DFT results

VMoGe4 (space group C2/m)
functional: HISS
density of electronic states g(E) within roughly 0.2 eV on either side of the Fermi level: 0.284 states/eV per atom

Ba<sub>2</sub>TiNbO<sub>6</sub> (space group Fm-3m, no. 225)
functional: DFT-r2SCAN
density of electronic states g(E) within roughly 0.2 eV on either side of the Fermi level: 0.223 states/eV per atom

VW<sub>2</sub>NbC<sub>4</sub> (space group Cmmm, no. 65)
functional: optPBE-vdW
density of electronic states g(E) within roughly 0.2 eV on either side of the Fermi level: 0.496 states/eV per atom

La3FeGe (space group P4mm), on the lattice of La3FeSn
functional: DFT-HSE06
density of electronic states g(E) within roughly 0.2 eV on either side of the Fermi level: 0.401 states/eV per atom

ZrMoSi (space group P-62m)
functional: DFT-PBEsol
density of electronic states g(E) within roughly 0.2 eV on either side of the Fermi level: 1.076 states/eV per atom
polycrystalline shear modulus in the Voigt-Reuss-Hill approximation: 91.33 GPa
Young's modulus E in the Hill approximation: 235.9 GPa
C<sub>11</sub>: 309.0 GPa
C<sub>12</sub>: 128.7 GPa
C<sub>13</sub>: 143.0 GPa

NbRhCoZn (space group I-4m2, no. 119), pressure: 20 GPa
functional: r²SCAN+rVV10
density of electronic states g(E) within roughly 0.2 eV on either side of the Fermi level: 0.368 states/eV per atom
mean carrier speed at the Fermi energy: 5.227 10⁵ m/s

ScCu<sub>2</sub>Ga<sub>4</sub> (space group R-3m, no. 166), at the lattice parameters of ScIr<sub>2</sub>Ga<sub>4</sub>
functional: DFT-r2SCAN
density of electronic states g(E) within roughly 0.2 eV on either side of the Fermi level: 0.312 states/eV per atom

La<sub>2</sub>RuP (space group Amm2, no. 38)
functional: DFT-PBEsol
density of electronic states g(E) within roughly 0.2 eV on either side of the Fermi level: 0.814 states/eV per atom
mean carrier speed at the Fermi energy: 2.824 10⁵ m/s
polycrystalline shear modulus in the Voigt-Reuss-Hill approximation: 23.96 GPa
Young's modulus E in the Hill approximation: 64.90 GPa
intraband plasma frequency ω<sub>p</sub> (isotropic average): 3.091 eV
direction-averaged ρλ: 15.96 10⁻¹⁶ Ω m²